DFT-r2SCAN gives diffusion of Mg along the coincidence interface between Ir(111) and Ti-terminated TiN(111) (lattices matched 16:13 by surface cells, in-plane rotation 13.9°, TiN lattice strained to fit by 0.8% and 0.8%) (remark: this method missed its lab check; an idealized interface; metastable, as the host can rebuild around the defect) an energy of the pair of substitutional Mg and a vacancy on Ir sites above the most stable state of Mg there of 1.29 eV.